{"formula": "Ga1 Ir2 Nb2 Sb1", "sg": "I-42d, No. 122", "case": "V_Ga center, Δμ at the growth limit of lowest defect ΔH_f", "xc": "r2SCAN with HSE06 band edges", "formation energy with Fermi level in mid gap [eV]": 3.67}
{"formula": "As4 Cd1 Mg1 Sn2", "sg": "I-4, No. 82", "case": "Al_Mg center, Δμ at the growth limit of lowest defect ΔH_f", "xc": "r2SCAN+rVV10 with HSE06 band edges", "remark": "further charges may be stable", "formation energy with Fermi level in mid gap [eV]": 0.03}
{"formula": "Ag1 Au1 O2", "sg": "P21/c, No. 14", "case": "H_i center, equilibrated with the crystal's decomposition phases", "xc": "r2SCAN with HSE06 band edges", "formation energy with Fermi level in mid gap [eV]": 0.96}
{"formula": "Ca1 P2 Sr1 Zn1", "sg": "Cmc21, No. 36", "case": "C_P center, Wyckoff 4a (0, 0.17, 0.73), at the chemical potential limit that most favors the defect", "xc": "r2SCAN with HSE06 band edges", "remark": "further charges may be stable", "formation energy with Fermi level in mid gap [eV]": 2.49}
{"formula": "As3 Sb1 Si2 Zn2", "sg": "C2, No. 5", "case": "C_Sb center, Δμ at the growth limit of lowest defect ΔH_f", "xc": "r2SCAN with HSE06 band edges", "formation energy with Fermi level in mid gap [eV]": 1.86}
{"formula": "monoclinic gallium sesquiselenide", "case": "Se_i center, Δμ at the growth limit of lowest defect ΔH_f", "xc": "r2SCAN with HSE06 band edges", "remark": "further charges may be stable", "formation energy with Fermi level in mid gap [eV]": 1.78}
{"formula": "Cd1 Hg1 O2", "sg": "R-3m, No. 166", "case": "Li_Cd center, equilibrated with the crystal's decomposition phases", "xc": "r2SCAN with HSE06 band edges", "formation energy with Fermi level in mid gap [eV]": 1.64}
{"formula": "Al1 In3 Sb4", "sg": "I-42m, No. 121", "case": "Sb_Al center, Δμ at the growth limit of lowest defect ΔH_f", "xc": "r2SCAN+rVV10 with HSE06 band edges", "formation energy with Fermi level in mid gap [eV]": 1.27}
{"formula": "Hf3ZrS8", "sg": "R-3m", "case": "Zr vacancy, in the growth that favours it most", "xc": "r2SCAN+rVV10 with HSE06 band edges", "formation energy with Fermi level in mid gap [eV]": 3.63}
{"formula": "S1 Se4 Zn5", "sg": "R3m, No. 160", "case": "Li_Zn center, Wyckoff 3a (0, 0, 0), at the chemical potential limit that most favors the defect", "xc": "r2SCAN with HSE06 band edges", "formation energy with Fermi level in mid gap [eV]": -0.29}
{"formula": "Sb2 Sr1 Zn2", "sg": "P-3m1, No. 164", "case": "V_Sr center, Δμ at the growth limit of lowest defect ΔH_f", "xc": "r2SCAN+rVV10 with HSE06 band edges", "formation energy with Fermi level in mid gap [eV]": 0.47}
{"formula": "Al1 Lu3 O6", "sg": "Cmc21, No. 36", "case": "H_i center, Δμ at the growth limit of lowest defect ΔH_f", "xc": "r2SCAN with HSE06 band edges", "formation energy with Fermi level in mid gap [eV]": 1.49}